crystal  symmetry  case  method  remark  d$_{NN}$(Sc), bulk, q = -1 [Å]  Löwdin charge of Sc in the bulk, charge state -1 [e]
carborundum (SiC)  F$\bar{4}$3m  scandium on the silicon sublattice at the Si-core Lomer dislocation, Burgers vector 1/2⟨110⟩, line along ⟨110⟩, glide plane (001), core structure: 5/7 ring, one defect per 12.3 Å of line  r2SCAN meta-GGA  the crystal between the cell's cores is strongly sheared  2.10  1.04